Computed values

At the r²SCAN+rVV10 level, w-Al<sub>0.67</sub>Sc<sub>0.33</sub>N:Y with Y at 16.7% of cation sites ((0001) epitaxial film, biaxial strain of -1%, alloy modelled by one Al<sub>24</sub>Sc<sub>16</sub>Y<sub>8</sub>N<sub>48</sub> SQS, spatially uniform P reversal passing through hexagonal BN-like layers) shows a half of the polarisation reversal 2P_s along the c-axis of 97.2 μC/cm2, a mean anion–cation relative displacement of 1.003 angstrom and an effective charge per anion over the polarisation reversal path of -3.03 e.
According to r²SCAN+rVV10, wurtzite ZnO with Sc on 8.33% of the cation sites and compensating vacancies on 4.17% of the cation sites (stress-free, one quasi-random Zn42Sc4O48 cell, uniform polarization reversal through the layered hexagonal structure) has a half of the polarisation reversal 2P_s along the c-axis of 75.6 μC/cm2, a mean anion–cation relative displacement of 1.116 angstrom and an effective charge per anion over the polarisation reversal path of -2.00 e.